Simulation summary

interstitial H near the interface of amorphous Al2O3 on β-Ga2O3(-201), 4.0 Å into the β-Ga2O3 from interface 2, bonded to 1 O at charge +1, bonded to 2 Ga at charge -1 by r²SCAN (remark: one site in one model; shallow levels aren't counted) -> stable charge across the gap of β-Ga2O3 1 e